Simulation summary

Q: What does r²SCAN+rVV10 shifted to the HSE06 gap give for NaCd₂ScCl₈ in P2/m, no. 10?
A: The direct absorption onset at α = 1 μm⁻¹ is 4.90 eV, the calculated optical absorption onset relative to E_g is 0.15 eV, the direct absorption onset at α = 10 μm⁻¹ is 5.14 eV, the direct optical absorption coefficient α at λ = 589 nm is 0.00 per μm and the η_max of an ideal 0.5 μm thick solar cell (direct transitions only) is 0.0 %.

Task: estimate the r2SCAN result for In in Fm-3m.
Answer: minimum In–In interatomic distance 3.34 Å

Task: estimate the r2SCAN result for Sc₄Hf₃NbN₈ in R3̄m, no. 166.
Answer: C_abs/V of a small sphere in water (400–700 nm) 45 μm²/μm³ and C_abs/V of a small sphere in water (700–1350 nm) 3.5 μm²/μm³

Q: What does r²SCAN+rVV10 give for Sr₈NiZn₂ in C2/m, no. 12?
A: The net magnetization is 0.006 T and the P(E_F) is -19 %.

Task: estimate the r2SCAN result for Rh5PtIn6 in Cmmm.
Answer: cell volume per atom 17 Å^3/atom

Q: What does HSE06 give for BaPdSn in P2₁3, no. 198?
A: The calculated E_g^SOC is 0.00 eV.

Q: What does r2SCAN give for strontium tantalum oxynitride (SrTaO₂N) in Pmn2₁, no. 31?
A: The shear elastic modulus is 97.7 GPa, the Young's modulus E is 243 GPa, the transverse contraction ratio is 0.24, the theoretical density is 7.96 g/cm^3, the hydrostatic bulk modulus is 157 GPa and the universal elastic anisotropy (A_U) is 0.41.

Q: What does r²SCAN+rVV10 shifted to the HSE06 gap give for C₁₇H₁₈O₂ in P2₁, no. 4?
A: The n (E ∥ b, λ = 589 nm) is 1.63, the refractive index at 589 nm for light polarized at 29° to a is 1.70 and the refractive index at 43° from [001] at a wavelength of 589 nm is 1.80.